First-principles data

layered perovskite Sr$_{2}$VO$_{4}$, +0.75% biaxial strain in the (001) plane
functional: HSE06
largest local magnetic moment (spin contribution): 1.032 μ_B

trigonal Co$_{2}$Ga$_{2}$Se$_{5}$ (cobalt gallium selenide) (space group No. 164), at 3 GPa
functional: HISS
largest local magnetic moment (spin contribution): 1.423 μ_B